Relaxed structures from a DFT study of Ti(CH3)Cl3 adsorbed on Si-terminated C54-TiSi2(111) precovered with 5.9 I per nm²

They can include metastable forms and reference structures, such as a clean host or a free molecule. Learned potentials proposed many of the starting structures, and made any amorphous part.

A slab (CCl3H3I8Si48Ti25), relaxed in rev-vdW-DF2 with the first 30 atoms held:
88
Lattice="11.8869 0 0 -3.2621 11.4608 0 0 0 25" pbc="T T F"
Si 0.07 2.651 6
Si 6.014 2.651 6
Si 2.945 6.471 6
Si 8.889 6.471 6
Si -0.123 10.292 6
Si 5.82 10.292 6
Si 3.042 1.896 6.934
Si 8.986 1.896 6.934
Si -0.026 5.716 6.934
Si 5.917 5.716 6.934
Si 2.849 9.536 6.934
Si 8.792 9.536 6.934
Ti 5.072 0.384 7.256
Ti 11.016 0.384 7.256
Ti 2.004 4.204 7.256
Ti 7.947 4.204 7.256
Ti -1.065 8.024 7.256
Ti 4.879 8.024 7.256
Ti -0.968 3.448 8.19
Ti 4.975 3.448 8.19
Ti 1.907 7.269 8.19
Ti 7.85 7.269 8.19
Ti -1.162 11.089 8.19
Ti 4.782 11.089 8.19
Si 1.062 1.936 8.512
Si 7.005 1.936 8.512
Si 3.937 5.757 8.512
Si 9.88 5.757 8.512
Si 0.868 9.577 8.512
Si 6.812 9.577 8.512
Si 3.965 1.205 9.439
Si 9.906 1.215 9.445
Si 0.912 5.032 9.443
Si 6.851 5.048 9.432
Si -2.174 8.861 9.427
Si 3.784 8.856 9.437
Si 2.919 3.449 9.733
Si 8.826 3.482 9.721
Si -0.192 7.297 9.707
Si 5.797 7.281 9.722
Si 2.688 11.104 9.711
Si 8.675 11.103 9.725
Si -0.022 2.709 10.501
Si 5.879 2.67 10.493
Si 2.866 6.536 10.497
Si 5.721 10.37 10.506
Si 8.812 6.494 10.637
Si -0.211 10.291 10.641
Ti 1.978 1.136 11.11
Ti 7.936 1.179 11.104
Ti -1.042 4.979 11.087
Ti 4.858 4.954 11.103
Ti 1.849 8.798 11.097
Ti 7.717 8.785 11.096
Ti 4.943 0.344 11.978
Ti 10.921 0.42 11.959
Ti 1.931 4.23 11.975
Ti 7.905 4.263 12.007
Ti -1.167 8.025 11.974
Ti 4.792 8.052 11.963
Si 6.747 6.489 12.149
Si 3.837 2.66 12.213
Si 9.851 2.704 12.221
Si 0.837 6.518 12.201
Si -2.289 10.292 12.154
Si 3.715 10.349 12.245
Si 0.324 2.442 12.848
Si 6.135 2.619 12.828
Si 3.192 6.264 12.841
Si 6.069 10.07 12.852
Si 8.777 6.921 13.243
Si -0.264 10.697 13.249
I 9.077 3.792 14.627
I 0.146 7.614 14.574
I 2.917 11.309 14.681
I 4.401 7.389 14.848
I 7.168 11.313 14.832
I 1.372 3.695 14.873
H 5.411 4.42 15.411
H 4.425 2.892 15.537
I 8.234 7.44 15.69
I -0.844 11.247 15.684
H 6.219 2.851 15.841
C 5.295 3.45 15.923
Ti 4.992 3.787 17.913
Cl 3.216 5.079 18.002
Cl 6.829 4.768 18.583
Cl 4.685 1.789 18.751

A slab (CCl3H3I8Si48Ti25), relaxed in rev-vdW-DF2 with the first 30 atoms held:
88
Lattice="11.8869 0 0 -3.2621 11.4608 0 0 0 25" pbc="T T F"
Si 0.07 2.651 6
Si 6.014 2.651 6
Si 2.945 6.471 6
Si 8.889 6.471 6
Si -0.123 10.292 6
Si 5.82 10.292 6
Si 3.042 1.896 6.934
Si 8.986 1.896 6.934
Si -0.026 5.716 6.934
Si 5.917 5.716 6.934
Si 2.849 9.536 6.934
Si 8.792 9.536 6.934
Ti 5.072 0.384 7.256
Ti 11.016 0.384 7.256
Ti 2.004 4.204 7.256
Ti 7.947 4.204 7.256
Ti -1.065 8.024 7.256
Ti 4.879 8.024 7.256
Ti -0.968 3.448 8.19
Ti 4.975 3.448 8.19
Ti 1.907 7.269 8.19
Ti 7.85 7.269 8.19
Ti -1.162 11.089 8.19
Ti 4.782 11.089 8.19
Si 1.062 1.936 8.512
Si 7.005 1.936 8.512
Si 3.937 5.757 8.512
Si 9.88 5.757 8.512
Si 0.868 9.577 8.512
Si 6.812 9.577 8.512
Si 9.907 1.206 9.444
Si 0.893 5.033 9.425
Si 6.856 5.026 9.431
Si 3.792 8.87 9.399
Si 3.974 1.225 9.461
Si -2.143 8.848 9.459
Si 2.91 3.486 9.674
Si 8.828 3.472 9.731
Si -0.191 7.29 9.743
Si 5.813 7.266 9.662
Si 2.717 11.137 9.701
Si 8.672 11.075 9.75
Si -0.013 2.689 10.458
Si 2.767 6.475 10.504
Si 5.988 2.732 10.649
Si 8.801 6.475 10.574
Si 5.786 10.341 10.718
Si -0.189 10.362 10.671
Ti 4.824 5.026 11.045
Ti 7.958 1.153 11.092
Ti -1.026 4.948 11.107
Ti 7.748 8.742 11.131
Ti 1.801 8.783 11.116
Ti 2.003 1.182 11.204
Ti 4.632 7.96 11.718
Ti 5.016 0.441 11.932
Ti 1.938 4.236 11.916
Ti 10.944 0.351 12.025
Si 3.962 2.791 12.03
Ti 7.851 4.3 12.017
Si 3.736 10.214 12.002
Ti -1.146 7.991 12.061
Si -2.195 10.272 12.114
Si 9.8 2.682 12.192
Si 6.558 6.516 12.238
Si 0.883 6.479 12.254
Si 0.241 2.554 12.784
Si 3.22 6.302 13.018
Si 8.739 6.753 13.057
Si 5.86 3.262 13.296
Si 6.236 8.813 13.285
Si 0.683 9.588 13.306
I 3.04 0.535 13.9
I 7.174 0.47 13.896
Ti 8.552 9.487 14.259
Cl 10.778 0.193 14.42
I 9.051 3.637 14.622
I -0.368 6.727 14.606
I 1.412 3.525 14.879
C 6.116 9.121 15.199
Cl 8.31 7.15 15.266
H 5.342 9.898 15.288
I 3.66 6.318 15.525
H 5.737 8.162 15.579
I 1.665 9.548 15.675
I 5.447 3.034 15.844
H 6.943 9.427 15.867
Cl -2.1 9.96 16.092

A slab (CCl3H3I8Si48Ti25), relaxed in rev-vdW-DF2 with the first 30 atoms held:
88
Lattice="11.8869 0 0 -3.2621 11.4608 0 0 0 25" pbc="T T F"
Si 0.07 2.651 6
Si 6.014 2.651 6
Si 2.945 6.471 6
Si 8.889 6.471 6
Si -0.123 10.292 6
Si 5.82 10.292 6
Si 3.042 1.896 6.934
Si 8.986 1.896 6.934
Si -0.026 5.716 6.934
Si 5.917 5.716 6.934
Si 2.849 9.536 6.934
Si 8.792 9.536 6.934
Ti 5.072 0.384 7.256
Ti 11.016 0.384 7.256
Ti 2.004 4.204 7.256
Ti 7.947 4.204 7.256
Ti -1.065 8.024 7.256
Ti 4.879 8.024 7.256
Ti -0.968 3.448 8.19
Ti 4.975 3.448 8.19
Ti 1.907 7.269 8.19
Ti 7.85 7.269 8.19
Ti -1.162 11.089 8.19
Ti 4.782 11.089 8.19
Si 1.062 1.936 8.512
Si 7.005 1.936 8.512
Si 3.937 5.757 8.512
Si 9.88 5.757 8.512
Si 0.868 9.577 8.512
Si 6.812 9.577 8.512
Si 3.965 1.206 9.439
Si 9.907 1.215 9.445
Si 0.912 5.032 9.443
Si 6.851 5.048 9.432
Si -2.174 8.861 9.427
Si 3.784 8.856 9.437
Si 2.919 3.449 9.733
Si 8.826 3.482 9.721
Si -0.192 7.297 9.707
Si 5.797 7.281 9.722
Si 2.688 11.104 9.711
Si 8.675 11.103 9.725
Si -0.022 2.709 10.501
Si 5.879 2.67 10.494
Si 2.866 6.536 10.497
Si 5.721 10.37 10.505
Si 8.812 6.494 10.638
Si -0.211 10.291 10.641
Ti 1.979 1.135 11.11
Ti 7.936 1.179 11.104
Ti -1.042 4.979 11.087
Ti 4.858 4.954 11.103
Ti 1.849 8.798 11.097
Ti 7.717 8.785 11.096
Ti 4.944 0.345 11.978
Ti 10.921 0.42 11.959
Ti 1.931 4.23 11.975
Ti 7.904 4.263 12.006
Ti -1.167 8.025 11.975
Ti 4.792 8.052 11.963
Si 6.746 6.489 12.149
Si 3.838 2.66 12.213
Si 9.851 2.704 12.22
Si 0.837 6.518 12.202
Si -2.289 10.292 12.154
Si 3.715 10.349 12.244
Si 0.324 2.442 12.848
Si 6.135 2.618 12.828
Si 3.191 6.265 12.84
Si 6.069 10.071 12.852
Si 8.776 6.923 13.243
Si -0.263 10.696 13.249
I 9.08 3.795 14.626
I 0.145 7.614 14.574
I 2.916 11.312 14.682
I 4.399 7.39 14.848
I 7.167 11.314 14.832
I 1.375 3.695 14.874
H 5.429 4.429 15.408
H 4.429 2.909 15.525
I 8.232 7.44 15.691
I -0.845 11.245 15.683
H 6.222 2.85 15.831
C 5.304 3.457 15.914
Ti 5.001 3.784 17.907
Cl 3.232 5.083 18.001
Cl 6.845 4.748 18.583
Cl 4.684 1.78 18.728

A slab (CCl3H3I8Si48Ti25), relaxed in rev-vdW-DF2 with the first 30 atoms held:
88
Lattice="11.8869 0 0 -3.2621 11.4608 0 0 0 25" pbc="T T F"
Si 0.07 2.651 6
Si 6.014 2.651 6
Si 2.945 6.471 6
Si 8.889 6.471 6
Si -0.123 10.292 6
Si 5.82 10.292 6
Si 3.042 1.896 6.934
Si 8.986 1.896 6.934
Si -0.026 5.716 6.934
Si 5.917 5.716 6.934
Si 2.849 9.536 6.934
Si 8.792 9.536 6.934
Ti 5.072 0.384 7.256
Ti 11.016 0.384 7.256
Ti 2.004 4.204 7.256
Ti 7.947 4.204 7.256
Ti -1.065 8.024 7.256
Ti 4.879 8.024 7.256
Ti -0.968 3.448 8.19
Ti 4.975 3.448 8.19
Ti 1.907 7.269 8.19
Ti 7.85 7.269 8.19
Ti -1.162 11.089 8.19
Ti 4.782 11.089 8.19
Si 1.062 1.936 8.512
Si 7.005 1.936 8.512
Si 3.937 5.757 8.512
Si 9.88 5.757 8.512
Si 0.868 9.577 8.512
Si 6.812 9.577 8.512
Si 3.97 1.243 9.427
Si 9.916 1.209 9.437
Si 0.903 5.019 9.441
Si 6.835 5.036 9.414
Si 3.79 8.839 9.412
Si -2.142 8.853 9.427
Si 2.923 3.488 9.709
Si 8.814 3.467 9.707
Si -0.202 7.283 9.702
Si 5.792 7.305 9.689
Si 8.691 11.071 9.742
Si 2.674 11.157 9.659
Si -0.052 2.692 10.447
Si 5.957 2.683 10.62
Si 2.802 6.468 10.572
Si 8.771 6.486 10.554
Si -0.16 10.415 10.69
Si 5.897 10.375 10.713
Ti 1.954 1.204 11.06
Ti 7.973 1.165 11.099
Ti -1.093 4.941 11.061
Ti 4.858 4.971 11.107
Ti 1.778 8.78 11.068
Ti 7.822 8.77 11.151
Ti 4.629 7.901 11.843
Si 3.797 10.255 11.765
Ti 5.075 0.429 11.985
Ti 11.021 0.359 12.023
Ti 1.976 4.238 11.971
Ti 7.887 4.242 11.981
Ti -1.2 7.986 11.977
Si 3.908 2.644 12.087
Si 0.784 6.445 12.095
Si 6.712 6.504 12.118
Si 9.856 2.664 12.183
Si -2.094 10.338 12.168
Si 0.326 2.514 12.774
Si 8.834 6.674 13.088
Si 0.486 9.549 13.075
Si 5.949 3.104 13.183
Si 6.37 8.694 13.306
Si 2.838 8.605 13.481
I 3.788 5.785 13.654
I 7.348 0.413 13.901
Ti 8.635 9.456 14.254
Cl 10.811 0.139 14.427
I 3.699 0.132 14.542
I 9.145 3.635 14.606
I -0.078 6.988 14.605
I 1.348 3.343 15.007
C 6.313 8.999 15.22
Cl 8.507 7.047 15.279
H 5.55 9.782 15.334
H 5.948 8.047 15.63
I 5.454 3.244 15.779
H 7.155 9.307 15.873
I 2.902 8.831 16.021
Cl -2.062 9.89 16.138

A slab (I8Si48Ti24), relaxed in rev-vdW-DF2 with the first 30 atoms held:
80
Lattice="11.8869 0 0 -3.2621 11.4608 0 0 0 25" pbc="T T F"
Si 0.07 2.651 6
Si 6.014 2.651 6
Si 2.945 6.471 6
Si 8.889 6.471 6
Si -0.123 10.292 6
Si 5.82 10.292 6
Si 3.042 1.896 6.934
Si 8.986 1.896 6.934
Si -0.026 5.716 6.934
Si 5.917 5.716 6.934
Si 2.849 9.536 6.934
Si 8.792 9.536 6.934
Ti 5.072 0.384 7.256
Ti 11.016 0.384 7.256
Ti 2.004 4.204 7.256
Ti 7.947 4.204 7.256
Ti -1.065 8.024 7.256
Ti 4.879 8.024 7.256
Ti -0.968 3.448 8.19
Ti 4.975 3.448 8.19
Ti 1.907 7.269 8.19
Ti 7.85 7.269 8.19
Ti -1.162 11.089 8.19
Ti 4.782 11.089 8.19
Si 1.062 1.936 8.512
Si 7.005 1.936 8.512
Si 3.937 5.757 8.512
Si 9.88 5.757 8.512
Si 0.868 9.577 8.512
Si 6.812 9.577 8.512
Si 3.968 1.207 9.441
Si 9.907 1.215 9.445
Si 0.91 5.032 9.441
Si 6.851 5.05 9.431
Si -2.174 8.861 9.427
Si 3.782 8.857 9.436
Si 2.917 3.449 9.725
Si 8.827 3.483 9.723
Si -0.191 7.296 9.709
Si 5.795 7.284 9.722
Si 2.69 11.106 9.71
Si 8.675 11.103 9.726
Si -0.022 2.703 10.498
Si 5.885 2.679 10.505
Si 2.863 6.538 10.494
Si 5.72 10.37 10.508
Si 8.815 6.492 10.639
Si -0.213 10.289 10.634
Ti 1.982 1.133 11.114
Ti 7.937 1.18 11.104
Ti -1.037 4.974 11.092
Ti 4.854 4.959 11.094
Ti 1.847 8.8 11.102
Ti 7.716 8.785 11.096
Ti 4.942 0.338 11.973
Ti 10.925 0.421 11.962
Ti 1.941 4.228 11.968
Ti 7.897 4.259 12.01
Ti -1.166 8.023 11.976
Ti 4.792 8.054 11.967
Si 6.748 6.489 12.143
Si 3.856 2.662 12.201
Si 9.848 2.704 12.224
Si 0.837 6.512 12.206
Si -2.288 10.291 12.155
Si 3.718 10.353 12.237
Si 0.319 2.465 12.847
Si 6.148 2.591 12.849
Si 3.191 6.264 12.836
Si 6.068 10.074 12.856
Si 8.775 6.924 13.243
Si -0.249 10.659 13.244
I 9.09 3.806 14.624
I 0.138 7.572 14.578
I 2.932 11.416 14.686
I 7.176 11.32 14.831
I 1.49 3.651 14.871
I 4.418 7.343 14.851
I 8.239 7.459 15.69
I -0.846 11.164 15.684
